Simulation summary

MgS [P3m1] (under biaxial strain of +2% in the (0001) plane) was studied in PBE, where its length of lattice vector a equals 4.115 Å, its lattice parameter c equals 25.83 Å, its volumetric mass density equals 1.977 g/cm³, its avg. NN distance rNN equals 2.473 Å, its shortest center-to-vertex distance in the S coordination polyhedron equals 2.465 Å and its first-shell S bond distance (max.) equals 2.495 Å. Experiment gives unstrained MgS (Fm-3m) a density of 2.7 g/cm³.

Within PBE, AlAs (at 2 GPa) is found to have a static relative permittivity of 11. When AlAs (zincblende, F-43m) at ambient pressure is measured, the static permittivity is 10.06.

Mo₃Sb₂ [R-3m] (at 9 GPa) was studied in revTPSS, where its mean density of states in a window of roughly ±0.2 eV centred on EF equals 0.751 states/eV per atom.

Within PET-MAD-S 1.6 (machine-learned potential), HfReS2Te2 [Imm2] (remark: without LO-TO splitting) is found to have a highest Γ-point phonon frequency of 381 1/cm.

Within LDA, BiNb2Ge2Sb [P4mm] (-0.8% biaxial strain in the (100) plane) is found to have a mean density of states in a window of roughly ±0.2 eV centred on EF of 0.282 states/eV per atom.

Mg₃Y₂Bi₄ [P-43m] was studied in r²SCAN, where its calculated VBM–CBM gap equals 1.2 eV.

Within PBE+D3(BJ), TaMoP2Cl2 [P-6m2] is found to have an atomic volume of 17 Å³/atom.

Within r2SCAN+rVV10, CoPtCu2 [P2/m] is found to have a calculated VBM–CBM gap of 0.0 eV.

Within PET-OMAD-S (machine-learned potential), Ir₂Pd [I4/mmm] is found to have an atomic volume of 14 Å³/atom.

HfSi [Cmmm] was studied in PBEsol, where its mean density of states in a window of roughly ±0.2 eV centred on EF equals 0.426 states/eV per atom.

Within PBE, Sb [P63/mmc] (remark: doubtful: it includes the strain energy of another functional's geometry) is found to have a relative energy vs. the R-3m polymorph of 153.3 meV/atom.

Ba₂SnTiO₆ [P4/mmm] (uniaxially strained by +0.5% along [100]) was studied in PBE, where its elastic strain energy equals 0.221 meV/atom and its σ (uniaxial, tension positive) equals 0.999 GPa.

Within LDA, Ni [Fm-3m] is found to have a c12 of 215.0 GPa, a c44 of 159.9 GPa and a largest atomic spin magnetic moment of 0.589 μ_B. In the lab, it shows a C12 of 147 GPa (cubic, single crystal, 298 K), a C44 of 118 GPa (fcc, single crystal) and an ordered moment of 0.6 μB (fcc, for Ni, 0 K, neutron diffraction).

CoPtGeSi [Pm] (-1.5% biaxial strain in the (001) plane) was studied in PET-OMat-S (machine-learned potential), where its atomic volume equals 14 Å³/atom.

Pt₂Co₃AgAl₆ [P-3m1] was studied in PBEsol, where its mean density of states in a window of roughly ±0.4 eV centred on EF equals 0.511 states/eV per atom, its spin polarization ratio near the Fermi energy equals -4.84 % and its largest atomic spin magnetic moment equals 0.896 μ_B.

Within PBEsol, LaBi₂O₄Cl [P4/mmm] is found to have a harmonic average of the effective mass of holes over crystal directions of 0.996 m_e.

GaAl₅P₆ [P3m1] was studied in SevenNet-0 (machine-learned potential), where its heat of formation equals -0.6 eV atom⁻¹.

Within PBEsol, CdZnTe₂ [P3m1] is found to have a c33 of 87.54 GPa, a c44 of 15.01 GPa, a νH of 0.325, a vL (polycrystal) of 3.437 km/s, a vt (polycrystal) of 1.749 km/s and a θD from elastic constants of 186.2 K.

CaPbZrTiO6 [P4mm] was studied in PBEsol, where its heat of formation equals -2.9 eV atom⁻¹.

alpha-LiAlO₂ (at 12 GPa) was studied in PBE, where its harmonic average of the effective mass of holes over crystal directions equals 1.686 m_e.

Within r²SCAN, MgCu₂SiO₄ [P-3m1] (at 6 GPa) (remark: doubtful) is found to have a mean density of states in a window of roughly ±0.2 eV centred on EF of 0.284 states/eV per atom.

GeHf₅N₈ [Pm] was studied in PET-MAD-S 1.6 (machine-learned potential), where its heat of formation equals -1.5 eV atom⁻¹.

ZnTe [P6₃mc] (under biaxial strain of -2% in the (0001) plane) was studied in HSE06@PBE, where its calculated lowest direct band-gap energy E_dir equals 2.245 eV. In experiments on unstrained ZnTe (cubic, F-43m), the band gap is 2.26 eV (300 K).

Within PBE+D3(BJ), demicheleite-(Cl) (BiSCl) [Pnma] (uniaxial [001] strain of +4.5%, laterally clamped) is found to have an elastic strain energy of 3.048 meV/atom and a σ (uniaxial, tension positive) of 0.875 GPa.